First-principles data

ScAl₃N₄ [#215], under 4 GPa
functional: PET-MAD-S 1.6 (machine-learned potential)
average volume per atom: 11.2 Å3/atom

Mg₂GeSiO₆ [#146]
functional: LAK
remark: doubtful: it includes the strain energy of another functional's geometry
ΔEf: -2.69 eV per atom

CaTi₄S₈ [#166]
functional: HSE03
calculated energy gap: 0.00 eV

Sc2RuAlO6 [I4/m]
functional: HSE03
largest on-site spin moment: 0.591 Bohr magnetons

BaCaHf₂O₆ [#225]
functional: DFT-PBEsol
remark: doubtful
mh* (harmonic average over directions): 1.220 m0

Ga₃BSb₄ [#160]
functional: DFT-PBEsol
ΔEf: 0.12 eV per atom

3R-MoSSe [#160]
functional: DFT (LDA)
average volume per atom: 17.9 Å3/atom

Ge₃SiO₈ [#65], biaxially strained by +0.5% in the (100) plane
functional: DFT-PBE
calculated energy gap: 1.75 eV